Crystal & Space group & Case & Theory & Remark & Substitution energy E_sub [eV] \\
\hline
monoclinic Ge7Si5Sn2 & Cm, no. 8 & In-on-Si substitution (site 3 of 3), 1 in 10 & DFT (PBEsol) & doubtful: it relaxed to a cell whose proportions differ from the given one's by over 8% & 0.38 \\
Sn2SiGe3 & P3m1 & Al substituting for Sn (next to 4 Sn), 1 in 12 & DFT (PBE) & - & -0.31 \\
trigonal Ga2In2S3Se & P3m1, no. 156 & Br-on-S substitution (site 3 of 3), 1 in 12 & SevenNet-0+D3(BJ) (machine-learned potential) & - & -0.15 \\
orthorhombic GeO4Ti & Cmmm, no. 65 & Nb-on-Ti substitution, 1 in 4 & DFT (PBEsol) & doubtful: it includes the strain energy of another functional's geometry & 1.72 \\